{"compound": "second transition state in the aqueous cleavage of the In-O bond of In(OH)2(H2O)-OIn(OH)2(H2O) (a cluster model of In2O3) by acetic acid", "system": "3 further explicit waters, etchant at 1 mol/L, a path on which the metal first binds the new group; at this point: In-O forms", "method": "B3LYP-D4/C-PCM", "In-O distance (bond to the leaving group) [Å]": 2.129, "magnitude of the imaginary frequency [cm-1]": 56, "In-O distance (forming bond) [Å]": 2.604, "angle between the forming bond and the bond to the leaving group [degrees]": 90}